Computed values

At the MACE-MPA-0 (machine-learned potential) level, TiVSi$_4$ (F222, no. 22) (remark: without LO-TO splitting) shows an ω$_{max}$(Γ) of 411 cm^-1.

According to GGA-PBE, IrPd$_2$NiGe$_2$ (P2$_1$/m, no. 11) (remark: without LO-TO splitting) has an ω$_{max}$(Γ) of 272 cm^-1.

At the Stillinger-Weber (force field) level, Hg$_2$Zn$_3$S$_4$Se (R3m, no. 160) (remark: without LO-TO splitting) shows an ω$_{max}$(Γ) of 450 cm^-1.

At the r2SCAN meta-GGA level, TaNbRu2 (P4/mmm) (remark: without LO-TO splitting) shows an ω$_{max}$(Γ) of 210 cm^-1.

At the PBE+D3(BJ) level, ZrSnS$_4$ (P2/m, no. 10) (remark: without LO-TO splitting) shows an ω$_{max}$(Γ) of 327 cm^-1.

According to GGA-PBE, In2GaAl2Sb5 (R3m) (remark: without LO-TO splitting) has an ω$_{max}$(Γ) of 306 cm^-1.

According to GGA-PBEsol, In$_2$PBr (Pmn2$_1$, no. 31) (remark: without LO-TO splitting) has an ω$_{max}$(Γ) of 320 cm^-1.

At the PET-OMat-S (machine-learned potential) level, CsKTe$_3$ (Cmc2$_1$, no. 36) (remark: without LO-TO splitting) shows an ω$_{max}$(Γ) of 156 cm^-1.

According to EAM (force field), Ta$_2$WMo$_2$ (Cm, no. 8) (remark: without LO-TO splitting) has an ω$_{max}$(Γ) of 246 cm^-1.

At the GGA-PBEsol level, MnFeB$_2$ (Pmn2$_1$, no. 31) (remark: without LO-TO splitting) shows an ω$_{max}$(Γ) of 780 cm^-1.

At the MACE-MPA-0 (machine-learned potential) level, CrFeCoZn (F$\bar{4}$3m, no. 216) (remark: without LO-TO splitting) shows an ω$_{max}$(Γ) of 235 cm^-1.

At the PET-OMat-S (machine-learned potential) level, NaCoF$_4$ (Cmmm, no. 65) (remark: without LO-TO splitting) shows an ω$_{max}$(Γ) of 560 cm^-1.

According to Stillinger-Weber (force field), Zn$_5$S$_2$Se$_2$Te (I$\bar{4}$m2, no. 119) (remark: without LO-TO splitting) has an ω$_{max}$(Γ) of 443 cm^-1.

At the GGA-PBEsol level, Cu$_2$CdTiS$_4$ (I$\bar{4}$2m, no. 121) (remark: without LO-TO splitting) shows an ω$_{max}$(Γ) of 413 cm^-1.

At the GGA-PBEsol level, InAuPdSn (P3m1, no. 156) (remark: without LO-TO splitting) shows an ω$_{max}$(Γ) of 194 cm^-1.

At the GGA-PBEsol level, YPb$_2$VO$_6$ (Amm2, no. 38) (remark: without LO-TO splitting) shows an ω$_{max}$(Γ) of 823 cm^-1.

According to MACE-MPA-0 (machine-learned potential), Rh$_2$Cu$_3$Al$_5$ (Cm, no. 8) (remark: without LO-TO splitting) has an ω$_{max}$(Γ) of 372 cm^-1.

At the PET-OMAD-S (machine-learned potential) level, Zn$_5$S$_4$Se (Cm, no. 8) (remark: without LO-TO splitting) shows an ω$_{max}$(Γ) of 329 cm^-1.

According to PET-OMat-S (machine-learned potential), InGa2Al2As5 (R3m) (remark: without LO-TO splitting) has an ω$_{max}$(Γ) of 356 cm^-1.

At the vdW-DF-C09 level, NbSn3S8 (P-3m1) (remark: without LO-TO splitting) shows an ω$_{max}$(Γ) of 335 cm^-1.

At the GGA-PBEsol level, Bi$_3$SbSeTe$_5$ (Cm, no. 8) (remark: without LO-TO splitting) shows an ω$_{max}$(Γ) of 154 cm^-1.

At the PET-OMAD-S (machine-learned potential) level, GaAl$_3$As$_3$Sb (Cm, no. 8) (remark: without LO-TO splitting) shows an ω$_{max}$(Γ) of 351 cm^-1.

At the SevenNet-0 (machine-learned potential) level, RuCoAl$_2$ (P4/mmm, no. 123) (remark: without LO-TO splitting) shows an ω$_{max}$(Γ) of 359 cm^-1.

According to Stillinger-Weber (force field), Cd$_2$Zn$_3$S$_3$Se$_2$ (R3m, no. 160) (remark: without LO-TO splitting) has an ω$_{max}$(Γ) of 444 cm^-1.

According to GGA-PBE, Na$_3$Ag$_2$Cl$_5$ (C2/m, no. 12) (remark: without LO-TO splitting) has an ω$_{max}$(Γ) of 194 cm^-1.

At the GGA-PBEsol level, MgHgZnTe$_3$ (P3m1, no. 156) (remark: without LO-TO splitting) shows an ω$_{max}$(Γ) of 265 cm^-1.

At the MACE-MPA-0 (machine-learned potential) level, Co3Pd (Imm2) (remark: without LO-TO splitting) shows an ω$_{max}$(Γ) of 245 cm^-1.

At the GGA-PBEsol level, Cd$_2$AsCl (R3m, no. 160) (remark: without LO-TO splitting) shows an ω$_{max}$(Γ) of 221 cm^-1.

According to PET-OMat-S (machine-learned potential), IrCo2Ni (P21/m) (remark: without LO-TO splitting) has an ω$_{max}$(Γ) of 262 cm^-1.

At the MACE-MPA-0 (machine-learned potential) level, Ni$_2$GeSi (P2$_1$, no. 4) (remark: without LO-TO splitting) shows an ω$_{max}$(Γ) of 339 cm^-1.

According to GGA-PBEsol, CoCu (P$\bar{6}$m2, no. 187) (remark: without LO-TO splitting) has an ω$_{max}$(Γ) of 284 cm^-1.

At the GGA-PBE level, ScIn$_2$GaO$_6$ (P$\bar{6}$m2, no. 187) (remark: without LO-TO splitting) shows an ω$_{max}$(Γ) of 621 cm^-1.